DFT results

According to r2SCAN, Ag₃InP₂O₈ [C2/m] (-1.5% biaxial strain in the (001) plane) has an electron effective mass m* of 0.47 m0.

According to r2SCAN, KAg₃HfTe₄ [P4̄3m] has an electron effective mass m* of 0.42 m0.